* lithium tantalum niobium oxide Li8TaNb7O24 (space group R3): r²SCAN largest ωLO among the polar modes 893 cm-1
* palladium indium fluoride PdInF6 (space group P-1): r2SCAN and HSE06 largest ωLO among the polar modes 628 cm-1